HgC3NH4Cl2 in P-1 | r2SCAN+rVV10 | average N Bader charge: -1.30 e | average H Bader charge: 0.07 e | average Hg Bader charge: 0.92 e | average C Bader charge: 0.36 e | average Cl Bader charge: -0.50 e
Er$_{5}$S$_{7}$ in C2/m | r2SCAN meta-GGA | L* value: 45 | CIELAB a* (+ red, − green): 1 | CIELAB yellow-blue coordinate b*: -9 | C*: 9
C10H14CdN4O4 in P-1 | r2SCAN+rVV10 | number of 4d electrons per cadmium atom in filled states: 10 | centre of gravity of the occupied Cd 4d states with respect to the top of the valence band: -5.94 eV | number of 2p electrons per carbon atom in filled states: 2.7 | centre of gravity of the occupied C 2p states with respect to the top of the valence band: -4.35 eV | number of 2p electrons per oxygen atom in filled states: 4.8 | centre of gravity of the occupied O 2p states with respect to the top of the valence band: -2.76 eV
pyrochlore iridate Ir$_{2}$Eu$_{2}$O$_{7}$ | r2SCAN meta-GGA | ΔH$_{f}$: -2.00 eV per atom